We ran HSE06 on Mg3CdN2O [P4/mmm] (remark: without LO-TO splitting) and found that its highest zone-center phonon is 667 cm-1. When Ba2HgMoO6 [Fm-3m] is calculated with vdW-DF3-opt1, the shear modulus (Hill average) is 34.40 GPa, the Young's modulus (Hill average) is 94.69 GPa, the elastic constant C11 is 173.3 GPa, the elastic constant C12 is 104.4 GPa and the elastic constant C44 is 34.38 GPa. We ran AM05 on Ca2MnCrF10 [P-1] (at 6 GPa) and found that its theoretical band gap is 0.5 eV. When C4H11NO2 [P2_1/c] is calculated with r2SCAN+D3(BJ), the hole mass (harmonic mean over directions) is 1.677 m_e.